Computed values

At the HSE06 level, MgGaZn₂ (P1̄) shows a calculated energy band gap of 0.00 eV.

According to HSE06+D3, CeH₂P₂O₆ (P3̄m1) has a calculated energy band gap of 3.43 eV.

At the PBEsol level, a slab model of the (001) surface of Al₄NiSc₂Si₂ (approximately 9 Å thick, indexed in the unit cell of the ordered structure) shows a calculated energy band gap of 0.00 eV.

According to HISS, the (010) surface of La3RuSn (P21/m) (3.6 Å film) has a calculated energy band gap of 0.00 eV.

According to HSE06, a (010) slab of AlZnZr₂ (Amm2) (5.0 Å thick layer) has a calculated energy band gap of 0.00 eV.

At the HSE06 level, the (100) surface of CaAu2GaAl (P4/nmm) (6.5 Å film) shows a calculated energy band gap of 0.00 eV.

According to HSE06, a (100) slab of Mo₅Ta₃ (I4mm) (6.7 Å thick layer) has a calculated energy band gap of 0.00 eV.

At the HSE06 level, a (100) slab of Ga₂Cu₄Au₅ (C2/m) (4.3 Å thick layer) shows a calculated energy band gap of 0.00 eV.

At the r2SCAN level, a (101̄0) slab of CaCsI₃ (R3̄c) (5.0 Å thick layer) shows a calculated energy band gap of 4.68 eV.

At the HISS level, the (010) surface of SrTeO4 (P2/c) (18.1 Å film) shows a calculated energy band gap of 4.80 eV.

According to HSEsol, the (100) surface of Mn3Co4Ga (I4/mmm) (6.0 Å film) has a calculated energy band gap of 0.00 eV.

According to HSE06, Ce₂O₂S (P3̄m1) (remark: doubtful) has a calculated energy band gap of 1.84 eV.